Computed values

crystal & space group & system & functional & specific surface energy [J m⁻²] \\
\hline
NiTi$_{2}$ & I4/mmm & (213) face, NSP calculation & r2SCAN & 2.31 \\